reaction Ir(EtCp)(cod)* → Ir(cod)* + (EtCp)* on Ir(111), cod: 1,5-cyclooctadiene by rev-vdW-DF2 (remark: this method puts whole depositions too far uphill) -> energy change of the surface reaction, each species adsorbed on its own -2.85 eV
reaction Ru(dmbd)* + O* → Ru* + CH3C(CH2)C(CH2)(CH3)O* on Ru(10-11), dmbd: 2,3-dimethylbutadiene by RPBE//rev-vdW-DF2 (remark: this method puts whole depositions too far uphill) -> energy change of the surface reaction, each species adsorbed on its own 1.10 eV